Computed values

RhSi [Pnma], Pt on Si's site / r2SCAN / QTAIM atomic charge q(Pt): -0.88 e / μ(Pt): 0 μB / defect relaxation volume: 6.0 Å3 / closest Pt-Si contact: 2.41 Å / closest Pt-Rh contact: 2.62 Å
NbN [P-6m2], Pt migration by the vacancy mechanism, on Nb's site, paired with a vacancy of Nb / r2SCAN / Bader charge on Pt in the most stable configuration: 0.18 e / Pt magnetic moment in the lowest-energy configuration: 0 μB / ground-state relaxation volume: -1.8 Å3 / shortest Pt-N distance in the lowest-energy state: 2.00 Å
added Pt atom in a-HfO2, total cell charge +4, mean over cells of the lowest-energy site / r2SCAN (remark: a learned potential made the glass) / Bader effective charge of Pt, positive for electron loss: 1.52 e / total spin moment M_tot: 0.0 μB
added Pt atom in a-W50Si20N30, largest interstitial voids as initial sites, relaxed, arithmetic mean over sites / r2SCAN (remark: a learned potential made the glass) / net atomic charge of Pt at its resting site from Bader analysis: -1.11 e / QTAIM atomic volume of Pt at the equilibrium position: 19.5 Å3 / Pt magmom, relaxed site: 0 μB / equilibrium distance between Pt and the closest atom: 2.34 Å
bare Pt(111) slab, surface Pt atom (bonded to 9 Pt, and to Cl of the adsorbate; level with the adsorbate-free surface's top heavy atom; one of 6 alike) beside the adsorbed product of the step TiCl3* → TiCl2* + Cl* (earlier: TiCl4 dissociates at its bond to Cl), adsorbate coverage of 0.94 per nm² / r²SCAN on r²SCAN+rVV10 geometries (remark: the program warned about the relaxation's electronic state; the product may have lower forms) / ground-state Bader charge of Pt: 0.06 e / Bader charge on core-ionised Pt, counting the hole's positive charge: 0.10 e / initial-state ΔBE(Pt 4f7/2) range across like atoms (max − min): 0.07 eV
W-site Pt in amorphous Ru46W28N26, averaged over sites / r2SCAN (remark: a learned potential made the glass) / Bader effective charge of Pt, positive for electron loss: -0.30 e / Bader volume of Pt: 16.9 Å3 / Pt magmom: 0 μB / distance from Pt to its nearest neighbor: 2.17 Å